Simulation summary

Hg3Zn5S6Se2 [P3m1], Ga substituting for Hg (site 3 of 3), 1 in 9 by hybrid DFT (HSE06) (remark: doubtful: it includes the strain energy of another functional's geometry) => ΔE_sub -0.09 eV
tetragonal Pt3Al [P4/mbm, no. 127], Rh on the Al site (RhAl), site fraction 1/8 by OFR2 (remark: doubtful: it includes the strain energy of another functional's geometry) => ΔE_sub 3.89 eV